DFT results

At the r²SCAN level, Ba3SnO5 (space group I4/mcm) shows a total magnetic moment per atom of 0.00 μB/atom.
At the r²SCAN level, Mn$_{2}$Rh$_{3}$Bi intermetallic (space group P$\bar{3}$m1) shows a total magnetic moment per atom of 1.67 μB/atom.
According to HSE06+D3, potassium arsenide (KAs) (space group Cmcm) has a total magnetic moment per atom of 0.00 μB/atom.
According to r²SCAN, IrAlSi (space group F-43m) has a total magnetic moment per atom of 0.00 μB/atom.
At the r²SCAN level, FeNiRh$_{2}$Zn$_{2}$ intermetallic (space group P$\bar{3}$m1) shows a total magnetic moment per atom of 0.74 μB/atom.
At the r²SCAN level, defect chalcopyrite CdGa2S4 (space group I-4) shows a total magnetic moment per atom of 0.00 μB/atom.
According to r2SCAN+rVV10, rubidium vanadium selenide (Rb$_{2}$VSe$_{3}$) (space group C2/m) has a total magnetic moment per atom of 0.00 μB/atom.
At the r²SCAN level, ruthenium iridium zinc silicide (Ru$_{3}$Ir$_{2}$ZnSi$_{4}$) (space group R$\bar{3}$m) shows a total magnetic moment per atom of 0.00 μB/atom.
According to r²SCAN, AlSr$_{3}$HO$_{4}$ (space group I4/mcm) has a total magnetic moment per atom of 0.00 μB/atom.
According to HSE06+D3, tungsten sulfoselenide (space group P$\bar{6}$m2) has a total magnetic moment per atom of 0.00 μB/atom.
According to PBEsol, TaZr$_{2}$KON$_{3}$ (space group R3m) has a total magnetic moment per atom of 0.00 μB/atom.
According to r²SCAN, ZrHf$_{2}$ScC$_{2}$N$_{2}$ (space group P2$_{1}$/m) has a total magnetic moment per atom of 0.00 μB/atom.
At the r2SCAN+rVV10 level, CO3Tl (space group R-3) shows a total magnetic moment per atom of 0.00 μB/atom.
According to r2SCAN+rVV10, CaHg$_{2}$Cd$_{2}$O$_{5}$HCl (space group C2/m) has a total magnetic moment per atom of 0.00 μB/atom.
At the r2SCAN+rVV10 level, K2Zr(PO4)2 (space group P-3) shows a total magnetic moment per atom of 0.00 μB/atom.
According to r2SCANh, Zn12TlSn12As6P17 (space group P1) has a total magnetic moment per atom of 0.00 μB/atom.